Calculated properties

r2SCAN meta-GGA predicts that Mg2TeSe (space group I-42d) has a shear modulus of 16 GPa and a Young's modulus of 42 GPa.
r2SCAN meta-GGA predicts that Nb₄C₃ (niobium carbide) (space group Pm-3m, no. 221) has a formation energy of -0.50 eV per atom.
r2SCAN meta-GGA gives C1 N3 Zr4 (space group R-3m, no. 166) a density of 7.05 g/cm³, an energy above competing phases of 14 meV/atom, a cohesive energy of 7.32 eV/atom and a states at Fermi level of 0.29 per eV per atom.
Experiment gives PbO2 (P42/mnm) a cohesive energy of 970.7 kJ/mol, or 3.354 eV per atom (standard enthalpy of atomisation at 298 K). Experiment gives PbO2 (tetragonal, P42/mnm) a density of 9375 kg/m³ (293 K). r2SCAN meta-GGA gives PbO₂ (lead oxide) (space group P2/m, no. 10) a density of 8.43 g/cm³, an energy above competing phases of 88 meV/atom, a cohesive energy of 3.71 eV/atom and a states at Fermi level of 0.04 per eV per atom.
r2SCAN meta-GGA predicts that the (001) surface of TaGaAl2 (space group I-4m2) has a surface energy of 1.98 J/m².
r2SCAN meta-GGA predicts that Co₂CuAl intermetallic (space group I4/mmm, no. 139) has a volume of 11.8 Å³ per atom.
r2SCAN+rVV10 predicts that Cd₂Zn₅I₁₂ (cadmium zinc iodide) (space group P2₁/m, no. 11) has a formation energy of -0.62 eV per atom.
HSE06 hybrid DFT predicts that Cd4ZnS5 (space group P3m1) has a calculated band gap of 2.26 eV.
r2SCAN+rVV10 gives B1 Be3 N4 O1 P1 (space group P2₁, no. 4) a bulk modulus of 258 GPa.
derived from HSE06, and from the study of self-trapping (r2SCAN, with the carrier's self-interaction removed), with any spin-orbit correction predicts that F6 Li1 Na1 Rb1 Tl1 (space group P2₁/c, no. 14) has a calculated band gap, with any spin-orbit shift, less the depth of the self-trapped electron's level of 2.11 eV.
r2SCAN+rVV10 predicts that Re1 S1 Se1 (space group F-43m, no. 216) has a formation energy of -0.57 eV per atom.
r2SCAN meta-GGA gives Cs1 Ge2 Ir4 La1 Si2 (space group P4mm, no. 99) a magnetic moment of 0.00 μB per atom.
r2SCAN meta-GGA gives the (1 0 0) facet of RhPbBi intermetallic (space group Fmmm, no. 69) a surface energy of 0.29 J/m².
r2SCAN meta-GGA gives the (110) surface of AgBi2SbO4(TeO3)2 (space group P-1) a surface energy of 0.32 J/m².
r2SCAN meta-GGA predicts that zircon LuVO₄ has a formation energy of -3.25 eV per atom.
r2SCAN+U (on a learned potential's structures, which DFT didn't relax again where its forces were small, with any size correction from that potential's own relaxations) predicts that La2CoFeO6 (space group R-3) (ion: O, by: vacancy, directions: 3) (remark: here with no correction for the supercell's size) has a migration barrier for O by vacancies in all three directions of 0.76 eV.
HSE06+D3 gives F1 H1 In1 N1 (space group P2₁, no. 4) a formation energy of -1.02 eV per atom.
r2SCAN meta-GGA predicts that Hf2 Li6 Mg3 N12 Zr4 (space group C2/m, no. 12) has a volume of 10.6 Å³ per atom.
r2SCAN+rVV10 predicts that LaInBi intermetallic (space group P4/nmm, no. 129) has a volume of 32.3 Å³ per atom.
HSE06 hybrid DFT gives La2 O5 Si1 (space group P2₁/c, no. 14) an electronic permittivity of 3.43, a lowest optical vibration at Γ of 87 cm⁻¹ and a highest vibration at Γ, with the longitudinal shift of 1043 cm⁻¹.
r2SCAN+rVV10 predicts that Cd4 Hg3 S3 Se4 (space group I-4m2, no. 119) has a bulk modulus of 57 GPa.
r2SCAN meta-GGA gives Ta₂Ru intermetallic (space group P4/mmm, no. 123) a calculated band gap of 0.00 eV.
DFT-LDA predicts that the (0001) facet of Ti₄Ta₂Sn₃C₄ (titanium tantalum tin carbide) (space group P-6m2, no. 187) has a surface energy of 0.78 J/m².
When V2O5(H2O)3 (navajoite) is measured, the density is 2.56 g/cm³. r2SCAN+rVV10 gives V₂O₅·3H₂O (space group P1, no. 1) a density of 2.41 g/cm³ and a cohesive energy of 4.57 eV/atom.
r2SCAN, against HSE06's band edges predicts that bismuth-site calcium in Bi2 Ge2 O7 (space group I-42d, no. 122) has a defect's acceptor level, above the valence-band top of 0.72 eV and a defect's deepest level, from the nearer band edge of 0.72 eV.
HSE06 (on a learned potential's structures, which DFT didn't relax again where its forces were small, with any size correction from that potential's own relaxations, and in HSE06's lattice) predicts that Na2TeO4 (space group Pbam) (ion: Cu, by: interstitial, directions: 1) (remark: here with no correction for the supercell's size) has a migration barrier for interstitial Cu along the easiest path, by HSE06 of 0.55 eV.
HSE06 hybrid DFT predicts that Cd1 Ge2 Li4 Se5 Te2 (space group Cc, no. 9) has a calculated band gap of 2.51 eV.
r2SCAN meta-GGA gives N8 Si5 Yb2 (space group Cc, no. 9) a density of 5.52 g/cm³, an energy above competing phases of 1 meV/atom and a cohesive energy of 5.76 eV/atom.
r2SCANh predicts that a neutral oxygen-site vacancy in Mg₂Ni₂Ta₂O₉ (magnesium nickel tantalum oxide) (space group P-3c1, no. 165) has a change of the net moment by a vacancy of 0.00 μB.
r2SCAN meta-GGA predicts that the (0001) facet of Mn5Si3-type Zr₅Si₃ (space group P6₃/mcm, no. 193) has a surface energy of 1.88 J/m².
r2SCAN+rVV10 gives K3 O4 Sb1 (space group P-1, no. 2) a bulk modulus of 47 GPa.
HSE06 hybrid DFT gives Ca5La6PdGa18O6S36 (space group P1) a calculated band gap of 2.58 eV.